[PBEsol on r2SCAN+rVV10 geometries] perovskite BaTiO₃ with 1 Ga and 1 Ta both substituting for Ti per 8 formula units, lowest-energy configuration found, zero stress, space group Cm, pseudocubic axes with a ≤ b ≤ c (remark: not checked against measurements): average Born effective charge of Ta along the a axis = 7.93 e, bb component of the Born effective charge tensor averaged over Ta sites = 7.93 e, site-averaged BEC of Ta along c = 6.56 e, average Born effective charge of Ga along the a axis = 4.42 e, bb component of the Born effective charge tensor averaged over Ga sites = 4.42 e, site-averaged BEC of Ga along c = 4.23 e
[HSE06 on r2SCAN geometries] amorphous multicomponent oxide with In, Ga and Zn cations in a mole ratio of 10:1:1, O atom (bonded to 3 In and 1 Zn; 2.95 Å from the defect) at an O vacancy with one H 3.3 Å away (charge -1; as H on metal; the missing O was bonded to 2 Ga and 1 Zn; the metals nearest to the vacant site are Ga at 1.6 Å, In at 2.0 Å, Ga at 2.2 Å, Zn at 3.3 Å and In at 3.7 Å) (remark: such values missed their lab check; a learned potential made the glass; it may ionize in a larger cell; metals trap two of the electrons, and in HSE06 such forms are almost never as stable as charge +1; includes a lasting rearrangement of the glass): C_Q(¹⁷O) = -1.36 MHz
[HSE06 ΔSCF on r2SCAN geometries] zincblende ZnS, Na-Na pair (Na_Zn–Na_Zn), charge 0, atom: Na with 6 S at 2.59 to 3.24 Å and 3 Zn at 2.90 to 3.00 Å, part of the defect (remark: such values missed their lab check, which had only other elements): ΔE_B(Na 1s) relative to Na_Zn (q = -1) = 1.58 eV
[r2SCAN molecular dynamics] clean Mo(100) + 7.6 N/nm², recoil ejection of Mo from the surface, 0 K, 0.79 nm² cell, one trajectory: Mo kicked outward along the normal with 7.991 eV, 9 Mo-Mo and 4 Mo-N bonds to the surface, 0.35 Å below the topmost atom: elevation of Mo relative to its starting height at an elapsed time of 14.45 fs = 0.56 Å, elevation of Mo relative to its starting height at an elapsed time of 26.89 fs = 1.01 Å, elevation of Mo relative to its starting height at an elapsed time of 43.38 fs = 1.53 Å, elevation of Mo relative to its starting height at an elapsed time of 63.03 fs = 2.03 Å, elevation of Mo relative to its starting height at an elapsed time of 88.29 fs = 2.52 Å, elevation of Mo relative to its starting height at an elapsed time of 119.17 fs = 3.02 Å
[r2SCAN+rVV10] hydroxylated monoclinic HfO₂(1̄11) with terminal and bridging OH densities of 2.3 and 2.3 nm⁻² respectively, band of the Hf-O stretch of O bonded to Hf and Mo (mixed with the antisymmetric Hf-O stretch of O bonded to three Hf and Mo; Mo-O stretch of O bonded to three Hf and Mo; one mode per cell) at the reacting site before the step O-H* + O-MoO2Cl* → (O)2MoO2* + HCl (earlier: MoO2Cl2 binds at O-H and loses Cl as HCl), 1.3 nm² per periodic cell (remark: not checked against measurements; other bonds also changed, which the equation doesn't show): infrared intensity I_⊥ (per cell, field perpendicular to the surface plane) = 7.5 km/mol
[r2SCAN molecular dynamics] GaP (F4̄3m), recoil event initiated on the gallium sublattice, single 17.2 eV recoil along [-1 -0.72 0.65] in a 144-atom cell at 0 K, 4-fold P coordination, launched 11° from the vector to a bonded neighbour, initial line of flight passing 0.5 Å from the P atom 2.3 Å ahead: residual Ga vacancy count = 0.00, residual P vacancy count = 0.00, number of displaced atoms remaining (interstitial, off-site or antisite) = 2, number of atoms that replaced another atom of the same element = 1, final PKA displacement = 0.0 Å
[PBEsol on HSE06 geometries] 3C-SiC, Mo atom occupying a Si lattice site, 3C polytype, charge 0, spin 1, about Td symmetry, nucleus: Si with 4 C at 1.89 Å, 4.36 Å from the atom with the most spin, mean of 6 alike: net spin within the atom's Voronoi cell = 0.001 electrons
[a mean-field microkinetic model on optB88-vdW//rev-vdW-DF2 (worse than guessing on published processes)] thermal ALD of NiSi on Ni/Si-terminated NiSi(010) (axes b < a < c) from Ni(Me-amd)2, then SiH2I2, doses: 10 Pa for 2 s then 100 Pa for 10 s, with 5 s purges, Me-amd: N,N'-dimethylacetamidinate (remark: this model missed its lab check; growth from the precursor alone may be false; the precursor already loosens a ligand as it lands; the model has no sink for the precursor's carbon, so any that stays limits growth; some by-products' volatility is assumed; saturation is unsure, as dense layers rebuild the surface; unlimited, CVD-like growth from an endless supply of gas, with solid C favoured; the amount may depend on the film's assumed reach): net growth per cycle of nickel at a deposition temperature of 200 °C = 4.3 atoms/nm², net growth per cycle of silicon at a deposition temperature of 200 °C = 4.3 atoms/nm²
[r2SCAN+rVV10] wurtzite Al0.75Sc0.25N with Hf on 6.25% of the cation sites and compensating vacancies on 2.08% of the cation sites, (0001) film at -1% biaxial strain, one quasi-random Al32Sc12Hf3N48 cell, uniform polarization reversal through the layered hexagonal structure: V_TS per cation = 20.69 Å^3, c/a ratio at the saddle point = 1.404, calculated electronic band gap (at the transition state) = 1.99 eV
[r2SCAN+rVV10] H-covered Ge(111) with one adatom bound to each topmost Ge, etch step (*Ge)3GeH + CF3(g) → (*Ge)3Ge• + CHF3(g) (CF3• taking H), A_cell = 1.25 nm² (remark: its k-points omit Γ, so the gap may be too wide): slab HOMO energy vs. vacuum before the reaction step = -4.69 eV, pre-reaction lowest unoccupied energy level of the slab with respect to vacuum = -3.20 eV, E_HOMO − E_vac of the slab (after the step, any gaseous product desorbed) = -4.70 eV, lowest unoccupied eigenvalue of the reacted slab, referenced to the vacuum level, with no gas-phase products present = -4.14 eV
[LDA] antipolar o-ZrO₂ (Pbca) doped with 3.12 cat.% Y and with Cl on 1.56% of the anion sites, zero pressure, one Zr₃₁YO₆₃Cl SQS (remark: not checked against measurements): calculated electronic band gap (counting any defect levels) = 3.77 eV
[r2SCAN with a full core hole] Ga-Zn-O in the amorphous phase (Ga:Zn at. ratio 1:1), O atom (neighbours Zn at 1.89 Å (which has 4 O), Zn at 1.90 Å (4 O), Zn at 1.91 Å (4 O)), pristine structure from quench run 3, 1 eV line broadening, absolute energy scale set by the measured peak of ZnO (remark: such values missed their lab check; a learned potential made the glass): O K-edge onset energy (σ = 0.25 Mb) = 531.81 eV, normalized first moment of the O K-edge XAS spectrum over 528–548 eV = 538.53 eV, photon energy of the 1st of 4 absorption maxima at the oxygen K edge = 533.5 eV, energy position of oxygen K-edge XANES peak 2 of 4 = 535.1 eV, photon energy at the 3rd of 4 O K-edge absorption maxima = 540.2 eV, X-ray absorption peak energy E_p (O K edge, 4th of 4 peaks) = 545.9 eV